First-principles data

With r2SCAN+rVV10, we obtain for RbNaVTe3 (Cmcm) a mean net atomic charge of Rb from Bader analysis of 0.83 e, a mean net atomic charge of Na from Bader analysis of 0.83 e, a mean net atomic charge of V from Bader analysis of 1.21 e and a mean net atomic charge of Te from Bader analysis of -0.96 e.
Calculations on CaScSe2 (R-3m, #166) with r2SCAN yield a mean net atomic charge of Ca from Bader analysis of 1.43 e, a mean net atomic charge of Sc from Bader analysis of 1.64 e and a mean net atomic charge of Se from Bader analysis of -1.53 e.
With r2SCAN, we obtain for V2Co9Zn (P4/mmm, #123) a mean net atomic charge of V from Bader analysis of 1.08 e, a mean net atomic charge of Co from Bader analysis of -0.25 e and a mean net atomic charge of Zn from Bader analysis of 0.11 e.
Calculations on Sr2EuAmO6 (P2_1/c, #14) with r2SCAN yield a mean net atomic charge of Sr from Bader analysis of 1.61 e, a mean net atomic charge of Eu from Bader analysis of 2.04 e, a mean net atomic charge of Am from Bader analysis of 2.40 e and a mean net atomic charge of O from Bader analysis of -1.28 e.
With r2SCAN, we obtain for MgTi3N4 (Cmmm, #65) a mean net atomic charge of Mg from Bader analysis of 1.72 e, a mean net atomic charge of Ti from Bader analysis of 1.92 e and a mean net atomic charge of N from Bader analysis of -1.87 e.
With r2SCAN+U, we obtain for Cu4PtO5 (P2/m, #10) a mean net atomic charge of Cu from Bader analysis of 1.08 e, a mean net atomic charge of Pt from Bader analysis of 0.99 e and a mean net atomic charge of O from Bader analysis of -1.06 e.
With r2SCAN, we obtain for ZrTiBi (I4/mmm, #139) a mean net atomic charge of Zr from Bader analysis of 1.11 e, a mean net atomic charge of Ti from Bader analysis of 0.69 e and a mean net atomic charge of Bi from Bader analysis of -1.79 e.
With r2SCAN+U, we obtain for tetragonal nickel rhodite a mean net atomic charge of Ni from Bader analysis of 1.31 e, a mean net atomic charge of Rh from Bader analysis of 1.37 e and a mean net atomic charge of O from Bader analysis of -1.01 e.
With r2SCAN, we obtain for CaMg2Sn2 (I4/mmm) a mean net atomic charge of Ca from Bader analysis of 1.43 e, a mean net atomic charge of Mg from Bader analysis of 1.47 e and a mean net atomic charge of Sn from Bader analysis of -2.19 e.
Calculations on Sc2Zr3Ni4 (P21/c) with r2SCAN yield a mean net atomic charge of Sc from Bader analysis of 1.53 e, a mean net atomic charge of Zr from Bader analysis of 1.22 e and a mean net atomic charge of Ni from Bader analysis of -1.68 e.
Calculations on YScO2S (P4mm) with r2SCAN yield a mean net atomic charge of Y from Bader analysis of 2.18 e, a mean net atomic charge of Sc from Bader analysis of 2.04 e, a mean net atomic charge of O from Bader analysis of -1.39 e and a mean net atomic charge of S from Bader analysis of -1.43 e.
Calculations on Zr2Ti2GeSi (P4mm) with r2SCAN yield a mean net atomic charge of Zr from Bader analysis of 1.31 e, a mean net atomic charge of Ti from Bader analysis of 0.79 e, a mean net atomic charge of Ge from Bader analysis of -2.05 e and a mean net atomic charge of Si from Bader analysis of -2.16 e.